compound & space group & case & expt. & method & remark & result \\
\hline
monoclinic SnCsSb & C2/m, #12 & Vac_{Cs}×, 36-atom supercell, elemental reference states & - & DFT (r2SCAN) & - & defect formation energy 1.7 eV \\
tetragonal Al8Mn4ScHf & P4/mmm, #123 & - & - & DFT (PBEsol) & - & density of states within about 0.4 eV of the Fermi energy 0.694 states/eV per atom; spin polarization near the Fermi level 7.36 %; highest spin magnetic moment among all atomic sites 2.058 μB; magnetocrystalline anisotropy K per atom (K > 0 for an easy axis) 0.013 meV/atom; MCA energy density (+ easy axis, − easy plane) 0.142 MJ/m³; atomic orbital magnetic moment (most magnetic element) 0.035 μB \\
hexagonal Cu2Co (11-20) & P-6m2, #187 & 3.7 Å slab & - & HSEsol & - & magnetic moment 0.7 μB per atom \\
rhombohedral iron chlorine boracite & R3c, #161 & Vac_{B}× (site 3 of 3), supercell size: 48 atoms & - & DFT (PBEsol) & - & M_tot per cell 27 μB; highest spin magnetic moment among all atomic sites 3.538 μB \\
2H-tungsten telluride & - & Ca_{W}, 1 in every 8 substituted & - & DFT (PBEsol) & - & calculated E_LUMO − E_HOMO 0.000 eV \\
orthorhombic CuPt2 (100) & Cmcm, #63 & 7.5 Å slab & - & MS1 & - & work function Φ 5.2 eV \\
SrCeI4 & C2/c & - & - & DFT (PBEsol) & - & spin polarization near the Fermi level 84.29 %; highest spin magnetic moment among all atomic sites 1.241 μB \\
PdMnTe4 & - & thin (010)-oriented layer, approximately 8 Å in thickness, {11-20}-oriented with respect to the parent hexagonal axes & - & hybrid DFT (HSE06) & doubtful & density of states within about 0.2 eV of the Fermi energy 0.328 states/eV per atom; spin polarization near the Fermi level 38.50 % \\
trigonal InMnCsCl6 & P312, #149 & - & - & DFT (PBEsol) & - & VRH shear modulus G 6.85 GPa; Hill-averaged Young's modulus 18.17 GPa; elastic stiffness coefficient c11 33.57 GPa; elastic stiffness coefficient c12 15.83 GPa; elastic stiffness coefficient c13 11.51 GPa; elastic stiffness coefficient c33 19.64 GPa \\
monoclinic Al2PdPt8 & C2/m, #12 & - & - & EAM (force field) & without LO-TO splitting & highest phonon wavenumber at q = 0 (without LO–TO splitting) 291 cm⁻¹ \\
monoclinic Sn3HgSbAs & P21/m, #11 & - & - & DFT (r2SCAN) & - & unit-cell parameter a 8.789 Å; unit-cell edge length b 4.115 Å; lattice parameter c 8.949 Å; ρ 7.739 g cm⁻³; average distance from each atom to its closest neighbor 2.898 Å; lattice angle β of the conventional cell 92.77 deg \\
orthorhombic Sc3Se2S (100) & Immm, #71 & 7.5 Å slab & - & DFT (r2SCAN) & - & work function Φ 3.1 eV \\
trigonal Sn2Ni2ScLa & P-3m1, #164 & - & - & GAM & - & bulk modulus B_0 75 GPa \\
rhombohedral LaBaNO (11-20) & R3m, #160 & 11.3 Å slab & - & PBEsol+D3 & doubtful: it includes the strain energy of another functional's geometry & E_surf 1.0 J/m² \\
tetragonal AlAuTi (110) & I4mm, #107 & 6.2 Å slab & - & hybrid DFT (HSE06) & - & density of states within about 0.2 eV of the Fermi energy 0.533 states/eV per atom \\
rhombohedral Cu3Au2 (0001) & R-3m, #166 & 3.6 Å slab & - & DFT (r2SCAN) & doubtful: the k-mesh, or the interpolation on it, may be too coarse & density of states within about 0.2 eV of the Fermi energy 0.495 states/eV per atom \\
monoclinic aluminium niobate & P2/c, #13 & Vac_{O}× (next to 2 Al and 1 Nb), supercell size: 48 atoms & - & r²SCANh & - & calculated width of the largest electronic gap close to E_F 2.579 eV; calculated E_LUMO − E_HOMO 1.805 eV \\
rhombohedral LaNa3Cl6 & R-3, #148 & Na_{i}×, supercell size: 30 atoms & - & TASK & - & M_tot per cell 1 μB; highest spin magnetic moment among all atomic sites 0.342 μB \\
rhombohedral VZnLa2O6 & R-3, #148 & - & - & DFT (PBEsol) & - & V/N 12 Å3/atom \\
tetragonal In3AlRu4La2B2 & I4mm, #107 & - & - & PET-MAD-S 1.6 (machine-learned potential) & - & formation energy from the elements -0.5 eV/atom \\
monoclinic La4GeAsS2 & P2/m, #10 & As_{S}× (site 1 of 2), supercell size: 32 atoms & - & DFT (r2SCAN) & - & mean radial shift ⟨Δr⟩ of the defect's first neighbours (negative if inward) 0.006 Å; maximum change in position of a host atom 0.025 Å \\
trigonal AlGaSeS & P3m1, #156 & two-dimensional (2D) nanosheet, 4 monolayers & - & rVV10 & - & calculated bandgap 0.7 eV \\
orthorhombic TaCuRb2Se4 (010) & Fddd, #70 & 6.9 Å slab & - & optB88-vdW & - & electron affinity (EA) 2.6 eV \\
spinel nickel germanate & - & - & ordered moment 2.2 μB (cubic, for Ni, 4.2 K) & PBEsol+U & - & highest spin magnetic moment among all atomic sites 1.726 μB \\
orthorhombic ZnBeTe2 (010) & Pna21, #33 & 12.4 Å slab & - & hybrid DFT (HSE06) & - & VBM depth below vacuum 5.8 eV \\
InAsO4 & I41/amd & (100) surface, 10.3 Å film & - & HSEsol & - & calculated lowest direct band-gap energy E_dir 3.602 eV \\
hexagonal Ni12Pd2Ge7 & P-6, #174 & Vac_{Pd}× (site 1 of 2), 42-atom supercell, elemental reference states & - & r²SCAN+rVV10 & - & defect formation energy 1.2 eV \\
tetragonal AlZn2Ti5 (100) & I4/mmm, #139 & 9.9 Å slab & - & DFT (r2SCAN) & - & E_surf 1.9 J/m² \\
hexagonal InTi5 & P-62m, #189 & Vac_{Ti}× (next to 2 In and 10 Ti), 36-site supercell, μ_In at the In-rich limit & - & r²SCAN+SOC & doubtful: it includes the strain energy of another functional's geometry & defect formation energy 1.9 eV \\
tetragonal Ga4AuPd3Sr2 & P-4m2, #115 & Zn_{Ga} (site 1 of 3), 1 in every 16 substituted & - & DFT (PBEsol) & - & ΔE_sub 0.4 eV \\
orthorhombic Bi2Ca2Ba2S & Fmmm, #69 & - & - & DFT (r2SCAN) & - & conduction-band effective mass 0.23 m0 \\
Mn3Ga4 & R-3m & - & - & DFT (PBEsol) & - & density of states within about 0.2 eV of the Fermi energy 0.530 states/eV per atom; spin polarization near the Fermi level -45.31 %; VRH shear modulus G 49.46 GPa; Hill-averaged Young's modulus 130.7 GPa; elastic stiffness coefficient c11 214.7 GPa; elastic stiffness coefficient c12 113.2 GPa \\